1. Ba2FeTaO6 [P4/mmm]: PBE (remark: doubtful: the average over energy may be far from the value at the Fermi level itself, and can even change the other way) density of states N(E) averaged over approximately EF ± 0.2 eV 0.233 states/eV per atom, spin polarization near EF -57.90 %
2. Hf3Co3GeSi2 [P-6]: r2SCAN density of states N(E) averaged over approximately EF ± 0.2 eV 0.488 states/eV per atom, spin polarization near EF 13.42 %, largest atomic spin magnetic moment 0.443 μ_B
3. Pt [Fm-3m, No. 225]: PBEsol density of states N(E) averaged over approximately EF ± 0.2 eV 1.858 states/eV per atom, mean carrier speed at the Fermi energy 4.172 10⁵ m/s, modulus of rigidity (Hill average) 67.88 GPa, Young's modulus (Voigt–Reuss–Hill average) 189.3 GPa, c11 364.9 GPa, c12 266.6 GPa; vs experiment: shear modulus 64 GPa (approximate, sample dependent), Young's modulus 166 GPa (fcc), C11 346.7 GPa (cubic, single crystal), C12 250.7 GPa (cubic, single crystal)
4. TaSbS5 [I4mm]: r2SCAN density of states N(E) averaged over approximately EF ± 0.2 eV 0.426 states/eV per atom
5. rubidium copper aluminum nitride (RbCuAlN2) [P-4m2, No. 115], +1.5% biaxial (001) strain at constant perpendicular cell length: LDA density of states N(E) averaged over approximately EF ± 0.2 eV 0.603 states/eV per atom
6. ZrWS4 [P-6m2]: LDA (VWN) (remark: doubtful) density of states N(E) averaged over approximately EF ± 0.2 eV 0.201 states/eV per atom
7. Ta-Ni-Al compound TaNiAl2 [I4/mmm, No. 139]: rev-vdW-DF2 density of states N(E) averaged over approximately EF ± 0.2 eV 0.862 states/eV per atom, mean carrier speed at the Fermi energy 2.599 10⁵ m/s
8. platinum palladium silicide (PtPdSi2) [Pmn2_1, No. 31], +1.5% strain applied along the [010] axis: r2SCAN density of states N(E) averaged over approximately EF ± 0.2 eV 0.229 states/eV per atom, strain energy 1.923 meV/atom, uniaxial normal stress (compression negative) 2.659 GPa